| Compound | Space group | System | Method | Result |
|---|---|---|---|---|
| LaAu2 | - | (110) film, about 8 Å thick, with Ag for the outermost Au | PBEsol | electron work function 3.37 eV |
| stannite Cu2HgGeS4 | - | P-for-Ge substitution (P(Ge)), 1/4 substitution | r2SCAN+D3(BJ)-ATM | substitution energy 1.61 eV |
| SrHg2InBi | C2/m | - | PET-OMAD-S (machine-learned potential) | cell volume per atom 28.3 A^3/atom |
| Y6CSe5 | C2/m | (010) slab, 5.9 Å thick | HSE06 | electron work function 2.67 eV |